| Crystal | Case | Functional | Remark | Result |
|---|---|---|---|---|
| a-Si₃N₄ with an areal density of 4.3 per nm² for NH₂ and 4.3 per nm² for NH | reaction [C5H9O2]* + MoO2Cl2 → Cl* + [C5H9O2]MoO2Cl at a full inhibitor layer of pivalic acid (bound by tBuCOOH + NH2* → C5H9O2* + NH3; 3.4 per nm²), less one molecule per cell,, 1.16 nm² periodic slab, gas held at 10 Pa | transition-state theory on optB88-vdW//r²SCAN+rVV10 | not checked against measurements; from a constrained structure, not a true saddle; its edge-sharing tetrahedra may be unusually reactive; one patch of a glass that a learned potential made; the slab has a lower form; with estimated vibrations | log10 of the net rate per site in s⁻¹ at 250 °C, ignoring competing reactions -4.6; log10 of the net rate per site in s⁻¹ at 400 °C, ignoring competing reactions -4.0; log10 of the net rate per site in s⁻¹ at 550 °C, ignoring competing reactions -3.6 |
| Cu₂O(100) with 5.6 bridging OH/nm² (model of native copper oxide) | reaction C2H5O* → C2H4 + OH* at a full inhibitor layer of ethanol (bound by EtOH + OH* → C2H5O* + H2O; 5.6 per nm²), 1.43 nm² periodic slab model | transition-state theory on optB88-vdW//r²SCAN+rVV10 | r2SCAN+rVV10 missed its lab check on layers' densities and losses | log10 of the net rate per site in s⁻¹ at 150 °C, ignoring competing reactions -14.4; log10 of the net rate per site in s⁻¹ at 250 °C, ignoring competing reactions -9.0; log10 of the net rate per site in s⁻¹ at 350 °C, ignoring competing reactions -5.4; log10 of the net rate per site in s⁻¹ at 450 °C, ignoring competing reactions -2.8 |
| pristine Si–Co–Si trilayer-terminated CoSi₂(111) | reaction HfCl4 → HfCl3* + Cl*, 1.10 nm² periodic slab, gas held at 10 Pa | transition-state theory on rev-vdW-DF2//r²SCAN+rVV10 | this method missed its lab check on sticking probabilities; a higher saddle may lie on the way; an unconfirmed saddle; the product can fall back, so it assumes a further step that takes 1 s; with estimated vibrations | log10 of the net rate per site in s⁻¹ at 150 °C, ignoring competing reactions -2.6; log10 of the net rate per site in s⁻¹ at 250 °C, ignoring competing reactions -4.6; log10 of the net rate per site in s⁻¹ at 350 °C, ignoring competing reactions -6.0; log10 of the net rate per site in s⁻¹ at 450 °C, ignoring competing reactions -6.9 |
| amorphous TiO₂ with 4.1 OH/nm² | reaction O-H* + Hf(OiPr)4 → O-Hf(OiPr)3* + iPrOH (Hf(OiPr)4 = tetraisopropoxohafnium), 1.46 nm² periodic slab, gas held at 10 Pa | transition-state theory on HSE06-D3(BJ)//r²SCAN+rVV10 | r2SCAN+rVV10 missed its lab check on sticking probabilities; includes a surface proton's move; no saddle was found; one patch of a glass that a learned potential made; the path is probably at a poor site | log10 of the net rate per site in s⁻¹ at 150 °C, ignoring competing reactions 3.0; log10 of the net rate per site in s⁻¹ at 250 °C, ignoring competing reactions 4.0; log10 of the net rate per site in s⁻¹ at 350 °C, ignoring competing reactions 4.0; log10 of the net rate per site in s⁻¹ at 450 °C, ignoring competing reactions 4.0 |
| methylated amorphous SiO2 (a model of SiOCH), with 2.8 Si-CH3 and 1.4 OH per nm² | reaction GeH4 → GeH3* + H* (with the H going to the surface's O, opening one of the surface's Si-O bonds), 1.45 nm² cell, gas at 10 Pa | transition-state theory on optB88-vdW//r²SCAN+rVV10 | r2SCAN+rVV10 missed its lab check on sticking probabilities; a lower path may exist; one patch of a glass that a learned potential made; the slab may have a lower form; with estimated vibrations | log10 of the net rate per site in s⁻¹ at 150 °C, ignoring competing reactions -27.1; log10 of the net rate per site in s⁻¹ at 250 °C, ignoring competing reactions -21.6; log10 of the net rate per site in s⁻¹ at 350 °C, ignoring competing reactions -17.9; log10 of the net rate per site in s⁻¹ at 450 °C, ignoring competing reactions -15.2 |
| Ru(0001) (clean surface) | reaction Hf(NMe2)4 → Hf(NMe2)3* + NMe2* (Hf(NMe2)4 = tetrakis(dimethylamido)hafnium) at a full inhibitor layer of acetic acid (bound by AcOH → C2H3O2* + ½ H2; 7.6 per nm²), 1.57 nm² periodic slab, gas held at 10 Pa | transition-state theory on rev-vdW-DF2//r²SCAN+rVV10 | not checked against measurements; from a constrained structure, not a true saddle; the final products' energy is unknown; the inhibitors move aside, over an unknown barrier; with estimated vibrations | log10 of the net rate per site in s⁻¹ at 150 °C, ignoring competing reactions -65.4; log10 of the net rate per site in s⁻¹ at 250 °C, ignoring competing reactions -54.2; log10 of the net rate per site in s⁻¹ at 350 °C, ignoring competing reactions -46.5 |
| clean TiN (100) facet | reaction MoO2Cl2 → MoO2Cl* + Cl* at a full inhibitor layer of diethyl sulfide (bound by Et2S → C2H5S* + C2H5*; 2.2 per nm²), 1.78 nm² periodic slab, gas held at 10 Pa | transition-state theory on r²SCAN+rVV10 | not checked against measurements; its electronic state is in doubt; the product can fall back, so it assumes a further step that takes 1 s; with estimated vibrations | log10 of the net rate per site in s⁻¹ at 250 °C, ignoring competing reactions 2.7; log10 of the net rate per site in s⁻¹ at 400 °C, ignoring competing reactions 2.7; log10 of the net rate per site in s⁻¹ at 550 °C, ignoring competing reactions 2.4 |
| amorphous Al₂O₃ with 7.2 OH/nm² | reaction O-[C3H9Si]* + MoCl5 → O-MoCl4* + [C3H9Si]Cl at a full inhibitor layer of (dimethylamino)trimethylsilane (bound by SiMe3(NMe2) + H* → SiC3H9* + C2H7N; 2.7 per nm²), 1.11 nm² periodic slab, gas held at 10 Pa | transition-state theory on HSE06-D3(BJ)//r²SCAN+rVV10 | not checked against measurements; one patch of a glass that a learned potential made; the slab has a lower form; with estimated vibrations | log10 of the net rate per site in s⁻¹ at 250 °C, ignoring competing reactions -8.6; log10 of the net rate per site in s⁻¹ at 400 °C, ignoring competing reactions -7.1; log10 of the net rate per site in s⁻¹ at 550 °C, ignoring competing reactions -6.1 |